First-principles data

[Pt(SO4)(OH)2(H2O)3] dissolved in water, octahedral, singlet, ligand bound by 1 sulfuryl O; ligand, in any protonation state: sulfate; B3LYP-D4/C-PCM with no outer waters; largest harmonic wavenumber 3749 1/cm